Computed values

With HSE06-D3//r2SCAN+rVV10, we obtain for SiCl4 adsorbed on the α-cristobalite SiO2 (101) surface with 2.4 OSiMe3 nm⁻² and 2.4 OH nm⁻² (intact molecule, surface coverage 0.61 nm^-2) (remark: not checked against measurements; distant slab atoms move, so it may depend on the cell's size; one of several forms of this termination) an adsorption energy, defined as E(adsorbate/surface) − E(surface) − E(free adsorbate) of -0.46 eV. Calculations on O3 on hydroxylated monoclinic HfO2(001) with 7.6 bridging OH per nm² (intact molecule, surface coverage 0.95 nm^-2) with RPBE-D3//r2SCAN+rVV10 (remark: not checked against measurements) yield an adsorption energy, defined as E(adsorbate/surface) − E(surface) − E(free adsorbate) of -0.37 eV.